DFT results

Task: estimate the AM05 result for magnesium sulphide (P6_3mc, hexagonal) ((11-20) in-plane biaxial strain of -2.25%).
Answer: ε_∞ (isotropic average) 4.065 and mean long-wavelength refractive index 2.016
In the lab, unstrained MgS (Fm-3m) shows a refractive index of 2.271 (at 589 nm, 298 K). In the lab, unstrained MgS (rock-salt, Fm-3m) shows an electronic permittivity of 5.11.

Task: estimate the HSE06@PBE result for AlInO3 (R3, rhombohedral).
Answer: calculated lowest direct band-gap energy E_dir 4.103 eV